First-principles data

Within RPBE on rescaled PBEsol geometries, iridium(210) surface (Fm3̄m) (unreconstructed, vicinal to (110)) (remark: not checked against measurements) is found to have a work function of 4.84 eV. Measurements on Ir (fcc, Fm-3m) find a work function of 5 eV (single crystal, (210) face, field emission).
One impact of a neutral 25 eV Ar atom on α-cristobalite SiO2(101) with 4.9 Cl per nm² (incident along the normal, on a line that passes 1.52 Å from Cl 1.5 Å above the top and 1.48 Å from Si 0.5 Å below the top, slab at 0 K, depths below the host's highest atom, negative above it) was studied in r²SCAN molecular dynamics (remark: one trajectory, not a mean), where its distance from the projectile to its nearest atom (at 1.2 fs) equals 3.70 Å, its distance from the projectile to its nearest atom (at 7.1 fs) equals 3.12 Å, its distance from the projectile to its nearest atom (at 13 fs) equals 2.58 Å, its distance from the projectile to its nearest atom (at 19 fs) equals 2.14 Å, its distance from the projectile to its nearest atom (at 25.3 fs) equals 1.95 Å and its distance from the projectile to its nearest atom (at 26.7 fs) equals 1.96 Å.
Within harmonic transition-state theory on optB88-vdW//rev-vdW-DF2, bond cleavage in SiH₃Cl* giving SiH₃* + Cl* on Si-terminated C54-TiSi₂(111) after preadsorption of 15.4 F atoms nm⁻² (1.36 nm² cell) (remark: the same calculation in rev-vdW-DF2 missed its lab check on clean surfaces' barriers; the layer has a lower arrangement that the search missed; the barrier may be too high, as the path starts above the reactants' lowest state; the surface itself rearranges; counts from the reactant's rearranged layer; the top may be too high, as its layer is in a higher form than the reactant's; may include a further rebuilding of the surface) is found to have a log10 of the reaction probability per collision from the gas (300 °C, if the layer doesn't block it) of -17.8.
Within r²SCAN on r²SCAN+rVV10 geometries, a surface O atom (bonded to 3 Hf, and to Sn of the adsorbate; 1.6 Å below the adsorbate-free surface's top heavy atom) beside the adsorbed product of the step O-H* + Sn(NMe2)4 → O-Sn(NMe2)3* + HNMe2 on hydroxylated m-HfO₂(1̄11) with 2.3 terminal OH, 2.3 bridging OH and 2.3 H₂O per nm² (coverage 0.76 per nm²) (remark: the product may have lower forms) is found to have a Bader charge of O (ground state) of -1.33 e and a Bader charge of O (with the core hole, counting its charge) of -0.82 e.